Computed values

According to DFT-PBEsol, a trigonal Hf<sub>3</sub>CN<sub>2</sub>(10-10) slab in P-3m1, #164 (d<sub>slab</sub> = 5.6 Å) has a WF of 4.14 eV.

At the DFT-PBEsol level, a tetragonal AlCoAg(100) slab in I4mm, #107 (d<sub>slab</sub> = 4.3 Å) shows a WF of 4.12 eV.

According to DFT-PBE, a trigonal Ga<sub>3</sub>Ni<sub>2</sub>(0001) slab in P-3m1, #164 (d<sub>slab</sub> = 9.9 Å) has a WF of 4.26 eV.

At the DFT-PBE level, an orthorhombic CoTiSi(001) slab in Pnma, #62 (d<sub>slab</sub> = 10.3 Å) shows a WF of 3.75 eV.

According to DFT-PBE, a neutral Sb monovacancy in a sheet of InSbTe<sub>3</sub> (supercell of 20 atoms) (remark: doubtful) has a WF of 4.91 eV.

According to PBE+D3(BJ), an orthorhombic SnCa<sub>2</sub>(001) slab in Pnma, #62 (d<sub>slab</sub> = 9.6 Å) has a WF of 3.09 eV.

According to DFT-PBEsol, the (110) facet of tetrataenite (FeNi) (d<sub>slab</sub> = 10.5 Å) has a WF of 4.75 eV.

According to PBE+D3(BJ), a sheet of NbSSe in P63mc (2 layers) (remark: doubtful) has a WF of 5.62 eV.

According to DFT-PBE, a CrB-type CaSi(001) slab (d<sub>slab</sub> = 7.7 Å) has a WF of 3.08 eV.

According to DFT-PBEsol, a cubic ordered In<sub>0.5</sub>Ga<sub>0.5</sub>(110) slab in Pm-3m, #221 (d<sub>slab</sub> = 12.5 Å) has a WF of 3.97 eV.

At the rSCAN level, a monoclinic ordered Si<sub>1.5</sub>Ge<sub>0.5</sub>C(010) slab in Cc, #9 (d<sub>slab</sub> = 5.0 Å) shows a WF of 5.29 eV.

At the r2SCAN+D3(BJ) level, the (001) surface of CaBi2 in Cmcm (4.5 Å film) shows a WF of 3.76 eV.

According to DFT-PBEsol, an atomically thin sheet of monoclinic YCI in C2/m, #12 (2 monolayers) has a WF of 4.45 eV.

According to DFT-PBE, the (100) surface of FeCoPd in I4mm (7.2 Å film) has a WF of 4.23 eV.

At the rVV10 level, an atomically thin sheet of rhombohedral SnPbSe<sub>2</sub>Te in R3m, #160 (number of layers: 1) (remark: doubtful) shows a WF of 5.09 eV.

At the DFT (LDA) level, a sheet of ZrMoS4 in Pmmn (2 layers) shows a WF of 6.37 eV.

According to DFT-PBE, an orthorhombic SnCuNi<sub>2</sub>(100) slab in Ama2, #40 (d<sub>slab</sub> = 4.2 Å) has a WF of 4.59 eV.

According to DFT-PBE, a tetragonal IrO<sub>2</sub>(001) slab in P4<sub>2</sub>/mnm, #136 (d<sub>slab</sub> = 7.9 Å) has a WF of 4.90 eV.

At the rev-vdW-DF2 level, an atomically thin sheet of monoclinic SnTaS<sub>2</sub>Se<sub>2</sub> in Pm, #6 (number of layers: 1) (remark: doubtful) shows a WF of 5.46 eV.

At the DFT-PBE level, an orthorhombic ordered PtGe<sub>0.5</sub>Si<sub>0.5</sub>(010) slab in Pmc2<sub>1</sub>, #26 (d<sub>slab</sub> = 12.2 Å) shows a WF of 4.63 eV.

According to DFT (LDA), an epsilon-TiH<sub>2</sub>(101) slab (d<sub>slab</sub> = 5.1 Å) has a WF of 4.53 eV.

At the PBE+D3 level, an orthorhombic Bi<sub>2</sub>Ca<sub>2</sub>Sr<sub>2</sub>O(100) slab in Imm2, #44 (d<sub>slab</sub> = 7.2 Å) shows a WF of 2.52 eV.

According to DFT-PBE, the (110) surface of Heusler TiFe2Sn in Fm-3m (8.4 Å film) (remark: doubtful) has a WF of 4.34 eV.

At the revPBE level, a tetragonal InAgTi<sub>2</sub>(110) slab in P4mm, #99 (d<sub>slab</sub> = 7.0 Å) shows a WF of 3.76 eV.